Calculated properties

HSE06 gives Ga6PAs5 [Cm] a calculated band gap of 1.56 eV.
PBE0 predicts that ordered Si0.5Sn0.25Ge0.25 [P31m] (remark: doubtful: the step to a band edge, which was taken from another method's bands, may not hold here) has a calculated band gap of 1.47 eV.
PBEsol predicts that W4FeNiB4 [C2/m] (under biaxial strain of +3% in the (100) plane) has a calculated band gap of 0.00 eV.
PBE0@PBE gives orthorhombic SnSe [Pnma] (under biaxial strain of -1.6% in the (100) plane) a calculated band gap of 1.41 eV. When unstrained SnSe (Pnma) is measured, the band gap is 0.9 eV (approximate).
LDA gives pyrite-type RuS2 (under biaxial strain of -1.5% in the (001) plane) a calculated band gap of 0.65 eV. Experimentally, RuS2 (pyrite, Pa-3) has a band gap of 1.25 eV (n-type).
r²SCAN predicts that AlNbO4 [P-4m2] has a calculated band gap of 2.61 eV.
HSE06 gives wolframite-type ScTaO4 [P2/c] a calculated band gap of 5.83 eV.
LDA predicts that TiPtSi [F-43m] (-0.5% uniaxial strain along [001]) has a calculated band gap of 0.87 eV.
HSE06 gives TaVMoO8 [Cm] a calculated band gap of 2.31 eV.
rev-vdW-DF2 predicts that Sn4P3 [R-3m] ([11-20] axis strained by +1.5%, remaining dimensions unchanged) has a calculated band gap of 0.00 eV.
optB88-vdW gives ordered Ge1.5Si1.5N4 [R3] (ε_biax = +2.4% in the (10-10) plane, all other strains zero) a calculated band gap of 2.24 eV.
GW (G0W0@PBE) predicts that cubic CsPbCl3 [Pm-3m] has a calculated band gap of 3.14 eV.